DFT results

Formula & Method & Shortest interfacial C–Ir bond, adsorbate C to surface Ir [Å] & Longest F-C bond length in the adsorbate [Å] \\
\hline
CF$_3$ on the (211) surface of iridium & rev-vdW-DF2 & 2.05 & 1.45 \\